## Au12Pd3Mg (space group No. 123), neutral palladium monovacancy (V_Pd) (site 1 of 2), vs. pure elements, 32 atoms/cell
DFT-r2SCAN results
formation energy E_f: 0.78 eV

## TaCu3S3Te (space group No. 160), neutral tantalum self-interstitial (Ta_i), vs. pure elements, 32 atoms/cell
SevenNet-l3i5 (machine-learned potential) results
formation energy E_f: 1.37 eV

## Sn2AgTeSe3 (space group No. 166), neutral tin-on-selenium antisite defect (Sn_Se), vs. pure elements, 28 atoms/cell
DFT (LDA) results
remark: doubtful: it includes the strain energy of another functional's geometry
formation energy E_f: 0.92 eV

## PdLaMgSi2 (space group No. 119), neutral magnesium-on-palladium antisite defect (Mg_Pd), vs. pure elements, 25 atoms/cell
PET-OMAD-S (machine-learned potential) results
formation energy E_f: 1.62 eV